[r2SCAN + SOC + Boltzmann transport with a constant mean free path] indium(II) telluride (space group Fm-3m), geometry optimized at the r²SCAN level (remark: not checked against measurements; without dispersion, so weakly bound layers or chains may lie too far apart): transverse orbital magnetoresistance ratio averaged over three axes for field times mean free path of 100 T nm = 0.091 %, transverse orbital magnetoresistance ratio averaged over three axes for field times mean free path of 1000 T nm = 4.2 %, ordinary (orbital) longitudinal magnetoresistance averaged over three axes at a field–mean-free-path product of 100 T nm = 0.025 %, ordinary (orbital) longitudinal magnetoresistance averaged over three axes at a field–mean-free-path product of 1000 T nm = 1.7 %
[RPBE//rev-vdW-DF2] loss of one F atom from adsorbed Mo(PF)F to the Mo(110) surface, leaving Mo(PF)* and F* (remark: this method puts whole depositions too far uphill): ΔE of reaction with adsorbates at infinite separation = 0.38 eV
[scalar-relativistic r2SCAN] manganese–lutetium neutral-atom pair in isolation, minimum-energy electronic state among those found: energy of the highest occupied orbital at an internuclear distance of 1.3 Å = -3.07 eV, energy of the highest occupied orbital at an internuclear distance of 1.4 Å = -2.68 eV, energy of the highest occupied orbital at an internuclear distance of 1.5 Å = -3.44 eV, energy of the highest occupied orbital at an internuclear distance of 1.6 Å = -3.31 eV, energy of the highest occupied orbital at an internuclear distance of 1.8 Å = -3.11 eV, energy of the highest occupied orbital at an internuclear distance of 2 Å = -3.57 eV
[HSE06] α-quartz SiO2 (space group P3221), Al on Si's site next to interstitial Cu, charge +1, spin 1/2, about C1 symmetry, nucleus: O with 1 Si at 1.64 Å, 1 Al at 1.81 Å and 1 Cu at 1.86 Å, 1.86 Å from the atom with the most spin: principal component of A(¹⁷O) with the smallest absolute value = -17.5 MHz, intermediate-magnitude principal value of the ¹⁷O hyperfine tensor = -17.6 MHz, oxygen-17 hyperfine interaction tensor eigenvalue farthest from zero = -59.6 MHz, core contribution to the ¹⁷O Fermi contact term = 10.3 MHz
[r2SCAN] amorphous indium gallium zinc oxide with an atomic ratio of In:Ga:Zn = 1:2:1, In atom (neighbours O at 2.10, 2.13, 2.13, 2.20, 2.26 and 2.34 Å; nearest metal Zn at 3.07 Å; 4.94 Å from the defect) at an O vacancy (charge +1; the missing O was bonded to 1 In and 2 Zn; nearest metals Zn at 1.8 Å, In at 1.8 Å, Zn at 1.9 Å, Ga at 3.5 Å and Ga at 3.7 Å) (remark: not checked against measurements; a learned potential made the glass; this method's Ga and In couplings were 30 to 70% too small in two measured radicals; the isotropic part lacks core polarization; this form is never the stable one in HSE06): a_iso(¹¹⁵In) = 59.7 MHz, ¹¹⁵In A-tensor principal value (smallest by absolute value) = 58.5 MHz, principal ¹¹⁵In hyperfine coupling constant of intermediate magnitude = 58.6 MHz, principal value of A(¹¹⁵In) with the largest magnitude = 62.0 MHz
[HISS] wurtzite AlN (space group P63mc), Ge on Al's site, net spin 1 μB at charge 0 and 0 μB at charge -1 (remark: one charge is never the lowest (negative U)): total mass-weighted distortion ΔQ (0/-1) = 4.26 amu^½ Å, largest atom displacement on changing charge state, 0/-1 = 0.79 angstrom
[RPBE//rev-vdW-DF2] reaction CH3OH* → CH3* + OH* on Rh(111) precovered with 1.9 acac per nm², 1.57 nm² cell, acac: acetylacetonate (remark: not checked against measurements): ΔE of reaction with adsorbates at infinite separation = 0.19 eV
[r2SCAN] underdense amorphous InGaZnO4 of density 5.24 g/cm³, O atom (bonded to 1 In, 1 Ga and 1 Zn at 1.87 to 2.10 Å), defect-free, melt-quenched sample 4 (remark: such values missed their lab check; a learned potential made the glass): oxygen-17 quadrupolar coupling C_Q = 4.27 MHz, quadrupole asymmetry parameter η = 0.32
[r2SCAN+rVV10] Si0.5Ge0.5(100)-(2×1), with one Cl on each dimer atom, etch step (*Ge)(*Si)SiCl2 + HCl(g) → (*Si)SiCl3 + *GeH (HCl breaking the Si-Ge back bond; once the site has reacted with 1 HCl), 1.22 nm² cell (remark: includes the strain of a crowded layer; one random arrangement of the alloy): r(Si-Cl) at the TS, bond formed = 2.41 angstrom, r(Ge-H) at the TS, bond formed = 1.85 angstrom, r(Cl-H) at the TS, bond broken = 1.78 angstrom, r(Si-Ge) at the TS, bond broken = 2.51 angstrom, lower-bound estimate of the imaginary harmonic frequency at the transition state = 811 cm-1
[LAK on r2SCAN geometries] amorphous form of Ga2O3, O atom (bonded to 3 Ga; 3.24 Å from the defect) at interstitial H (charge +1; as a hydroxyl; nearest metals Ga at 2.4 Å, Ga at 2.4 Å, Ga at 2.7 Å, Ga at 2.7 Å and Ga at 2.7 Å) (remark: such values missed their lab check; a learned potential made the glass): oxygen-17 quadrupolar coupling C_Q = 4.27 MHz
[r2SCAN] amorphous indium gallium zinc oxide with an atomic ratio of In:Ga:Zn = 3:2:1, O atom (bonded to 2 In and 2 Ga; 3.50 Å from the defect) at an O vacancy holding two H (charge +2; as one H on metal and a hydroxyl; the missing O was bonded to 2 In, 1 Ga and 1 Zn; nearest metals Ga at 1.9 Å, Zn at 2.4 Å, In at 2.7 Å, In at 3.0 Å and In at 3.7 Å) (remark: not checked against measurements; a learned potential made the glass; without the cell's charged background, about 0.2 eV higher per unit of positive charge; with the core hole its sign may differ): initial-state O 1s core-level shift (CLS) from the mean O binding energy in the defect-free film = 0.70 eV, initial-state O 1s core-level binding energy shift relative to the same atom in the defect-free structure = 0.24 eV
[optB88-vdW//rev-vdW-DF2] *SiFI → *SiI + *F on t-MoSi2(112) (tetragonal phase, Si-terminated) (remark: the same calculation in rev-vdW-DF2 missed its lab check; the surface itself rearranges; no saddle was found on the path): barrier along the proposed path, relative to the adsorbed reactant = 0.77 eV